DFT results

CdSrBaAs2(100) surface (space group Cmc21, No. 36), 9.0 Å slab by r2SCAN+D4 -> E_surf 0.93 J m-2
Zn2SnCs2Te4(010) surface (space group C2/m, No. 12), 4.5 Å slab by HSE06 -> E_surf 0.17 J m-2
Ni2PtRh(110) surface (space group P4mm, No. 99), 7.5 Å slab by mBEEF (remark: doubtful: it includes the strain energy of another functional's geometry) -> E_surf 2.07 J m-2
HfTlSe2Cl(010) surface (space group P21/m, No. 11), 11.3 Å slab by PET-MAD-S 1.6 (machine-learned potential) -> E_surf 0.37 J m-2
Nb2Li2Se3S(11-20) surface (space group P3m1, No. 156), 6.9 Å slab by HISS (remark: doubtful: it includes the strain energy of another functional's geometry) -> E_surf 1.32 J m-2
tetragonal HfO2(100) surface, 3.6 Å slab by PBEsol (remark: doubtful: the cells may differ in a second way, such as a distortion that only some of them made, so their differences needn't come from the stated change) -> E_surf 1.04 J m-2
RuB(10-10) surface (space group P63/mmc, No. 194), 12.3 Å slab by r²SCAN -> E_surf 2.20 J m-2
AlCuNiCo(110) surface (space group F-43m, No. 216), 7.9 Å slab by MACE-MPA-0 (machine-learned potential) -> E_surf 1.86 J m-2
Mn2Fe5Co (space group I4mm), (100) surface, 3.9 Å film by PET-OMat-S (machine-learned potential) -> E_surf 2.51 J m-2
Hf2C(001) surface (space group Fd-3m, No. 227), 13.8 Å slab by PBEsol -> E_surf 2.12 J m-2
GaZn2Hf2(110) surface (space group Cmmm, No. 65), 8.0 Å slab by LDA (remark: doubtful: it includes the strain energy of another functional's geometry) -> E_surf 2.32 J m-2
Tl2RbF7(100) surface (space group Cmmm, No. 65), 3.4 Å slab by PBEsol -> E_surf 0.38 J m-2
Y3AsS2 (space group P-3m1), (10-10) surface, 6.8 Å film by r2SCAN+rVV10 -> E_surf 1.42 J m-2
ordered Ta0.125Nb0.875(100) surface (space group I4/mmm, No. 139), 6.9 Å slab by MACE-MPA-0 (machine-learned potential) -> E_surf 2.05 J m-2
Sc5MgSe6(010) surface (space group C2/m, No. 12), 17.2 Å slab by PBEsol -> E_surf 0.93 J m-2
Hf6GaBi2 (space group P-62m), (10-10) surface, 13.1 Å film by PBEsol -> E_surf 1.50 J m-2